Calculated properties

With PBEsol, we obtain for a (101)-oriented BIr₄Mg₂Sc₂ surface (No. 139) (4.7 Å film) an E_vac − EF of 4.33 eV.
With PBEsol, we obtain for a (111)-oriented SnZr₃ surface (No. 221) (7.6 Å film) an E_vac − EF of 4.16 eV.
With HSE06, we obtain for the (110) surface of CaBi (P4/mmm) (7.9 Å film) an E_vac − EF of 3.24 eV.
Calculations on a (100)-cut slab of Pd₂Zn₂Zr (about 11 Å thick (on the ordered crystal's own axes)) with r2SCAN yield an E_vac − EF of 4.50 eV.
With r2SCAN, we obtain for a (100)-oriented Nb₂S surface (No. 129) (5.0 Å film) an E_vac − EF of 3.82 eV.
With r2SCAN+SOC, we obtain for a (100)-oriented AgLa₂Sn₂ surface (No. 127) (15.2 Å film) an E_vac − EF of 2.77 eV.
Calculations on a (101̄0)-oriented As₂Cs₅Cu surface (No. 166) (8.8 Å film) with HSE06 yield an E_vac − EF of 1.56 eV.
Calculations on the (101) surface of Al8Si (I4/mmm) (7.2 Å film) with r2SCAN yield an E_vac − EF of 4.26 eV.
With HSE06, we obtain for the (11-20) surface of Ba2AuSi (R3m) (8.9 Å film) an E_vac − EF of 2.43 eV.
Calculations on a (112̄0)-oriented C₂In₂VZr₃ surface (No. 156) (8.1 Å film) with LDA yield an E_vac − EF of 3.54 eV.
Calculations on a (100)-oriented orthorhombic GdNiO₃ surface (10.9 Å film) with HSE06 (remark: doubtful: the result may owe much to the strain of another method's geometry) yield an E_vac − EF of 5.97 eV.
With HSE06, we obtain for a (101̄0)-oriented LaNi₂ScSn₂ surface (No. 164) (11.5 Å film) an E_vac − EF of 4.64 eV.
With r2SCAN+SOC, we obtain for a (0001)-oriented MgPd₄Sn₂ surface (No. 166) (14.5 Å film) an E_vac − EF of 4.31 eV.
Calculations on a (101̄0)-oriented MgPtSn surface (No. 189) (17.2 Å film) with r2SCAN yield an E_vac − EF of 4.50 eV.
With PBEsol, we obtain for a (101)-oriented Au₃BiMg₂ surface (No. 123) (12.7 Å film) an E_vac − EF of 3.83 eV.
With HSE06, we obtain for a (110)-cut slab of InSr₄Zn (about 8 Å thick, with Cd for the outermost In) an E_vac − EF of 2.72 eV.
With PBEsol, we obtain for a (111)-oriented L12 InPt₃ surface (9.2 Å film) an E_vac − EF of 4.99 eV.
With vdW-DF3-opt2, we obtain for the (10-10) surface of Sc3RhAl3Si2 (P-62m) (11.4 Å film) an E_vac − EF of 3.64 eV.
Calculations on a (100)-oriented Pd₇Sc₃ surface (No. 12) (21.1 Å film) with BEEF-vdW yield an E_vac − EF of 3.82 eV.
Calculations on a (100)-oriented AlMn₅ surface (No. 65) (3.9 Å film) with r2SCAN (remark: doubtful) yield an E_vac − EF of 4.63 eV.
With r2SCAN+rVV10, we obtain for the (11-20) surface of NiAgCu3 (R3m) (6.5 Å film) an E_vac − EF of 4.38 eV.
Calculations on neutral V_Mn in a sheet of GeI₆Mn₂ (36-atom cell) with r2SCAN (remark: not the ground state) yield an E_vac − EF of 6.03 eV.
Calculations on a (110)-oriented AuCu surface (No. 141) (12.0 Å film) with vdW-DF3-opt2 yield an E_vac − EF of 5.03 eV.
Calculations on a sheet of TaPdNiTe3 (P21/m) (2 layers) with HSE06+D3(BJ) yield an E_vac − EF of 4.78 eV.
With optB88-vdW, we obtain for a (100)-cut slab of AuGeTe₄ (about 10 Å thick (on the ordered crystal's own axes)) an E_vac − EF of 4.91 eV.
With HSE12s, we obtain for a (112̄0)-oriented AsIn₅Sb₄ surface (No. 166) (6.3 Å film) an E_vac − EF of 4.13 eV.
Calculations on a (010)-oriented Ge₂IrPt surface (No. 11) (3.7 Å film) with r2SCAN yield an E_vac − EF of 4.91 eV.
Calculations on a (001)-oriented Ni₃V₂ surface (No. 63) (8.2 Å film) with HSE06 (remark: doubtful) yield an E_vac − EF of 4.39 eV.
With PBEsol, we obtain for the (11-20) surface of BaRhZn2 (R3m) (4.4 Å film) an E_vac − EF of 2.86 eV.
With HISS+SOC, we obtain for a (001)-cut slab of F₃InLi (about 13 Å thick (on the ordered crystal's own axes)) an E_vac − EF of 5.50 eV.
With HSE06, we obtain for a (101̄0)-oriented BaLi₂Mg₂Si₂ surface (No. 166) (6.5 Å film) an E_vac − EF of 3.18 eV.
With HSE06, we obtain for a (101)-oriented RuTa₃W₂ surface (No. 123) (12.1 Å film) an E_vac − EF of 3.79 eV.